| Compound | Symmetry | Case | Theory | Result |
|---|---|---|---|---|
| Hf$_3$ZrS$_5$Se$_3$ | Cm, no. 8 | - | r2SCAN+D3(BJ) | unit-cell parameter a 24.93 Å; b 3.683 Å; unit cell dimension c 6.377 Å; mass density 5.998 g/cm³; average nearest-neighbor distance ⟨d$_{NN}$⟩ 2.573 Å; β angle of the conventional unit cell 104.5 deg |
| (100) cristobalite-type GeO$_2$ surface | P4$_1$2$_1$2, no. 92 | film thickness 7.4 Å | PBEsol | average nearest-neighbor distance ⟨d$_{NN}$⟩ 1.765 Å; height difference between the highest and lowest nuclei in the film 4.925 Å; smallest interatomic separation 1.755 Å |
| pyrite-type NiS$_2$ | Pa-3, no. 205 | - | revTPSS | density of states N(E) averaged over approximately E$_F$ ± 0.4 eV 0.720 states/eV per atom |
| AgCuAl$_2$O$_4$ | P-6m2, no. 187 | N at the O position (next to 3 Al and 1 Cu), 1 of 16 replaced | PBE | total magnetic moment per cell 1.005 μB; largest on-site spin moment 0.232 μB |